{"formula": "Hg₂Tl₆Sb", "sg": "P-62m, No. 189", "xc": "r2SCAN", "hyperbolic spectral bandwidth Δ(ħω) [eV]": 0.00, "mean imaginary part of the interband dielectric function from 800 to 2500 nm": 45}
{"formula": "Pd2SnBi", "sg": "Pmmn", "xc": "r2SCAN", "hyperbolic spectral bandwidth Δ(ħω) [eV]": 0.00, "mean imaginary part of the interband dielectric function from 800 to 2500 nm": 53}
{"formula": "LaMgGa₂Al₂", "sg": "P-3m1, No. 164", "xc": "r2SCAN", "hyperbolic spectral bandwidth Δ(ħω) [eV]": 0.00, "mean imaginary part of the interband dielectric function from 800 to 2500 nm": 55}
{"formula": "Ta11W", "sg": "Cmmm", "xc": "r2SCAN", "hyperbolic spectral bandwidth Δ(ħω) [eV]": 0.00, "mean imaginary part of the interband dielectric function from 800 to 2500 nm": 15}
{"formula": "LaRhPdSn", "sg": "P-3m1, No. 164", "xc": "r2SCAN", "hyperbolic spectral bandwidth Δ(ħω) [eV]": 0.00, "mean imaginary part of the interband dielectric function from 800 to 2500 nm": 21}
{"formula": "Y3Pt3Ga8", "sg": "C2/m", "xc": "r2SCAN", "hyperbolic spectral bandwidth Δ(ħω) [eV]": 0.00, "mean imaginary part of the interband dielectric function from 800 to 2500 nm": 40}
{"formula": "SrRu4P3", "sg": "P4/mmm", "xc": "r2SCAN", "hyperbolic spectral bandwidth Δ(ħω) [eV]": 0.00, "mean imaginary part of the interband dielectric function from 800 to 2500 nm": 27}
{"formula": "Sr₂Rh₃AgSn₄", "sg": "P-4m2, No. 115", "xc": "r2SCAN", "hyperbolic spectral bandwidth Δ(ħω) [eV]": 0.00, "mean imaginary part of the interband dielectric function from 800 to 2500 nm": 36}